HSE06 gives Ag6AuIn (Pmm2, No. 25) an electronic DOS in a window of about ±0.4 eV centered on the Fermi energy of 0.241 states/eV per atom.
TM gives a Sb-for-Rh substitution (SbRh) in L12 Rh3Ti (1 out of 24) an electronic DOS in a window of about ±0.4 eV centered on the Fermi energy of 0.761 states/eV per atom.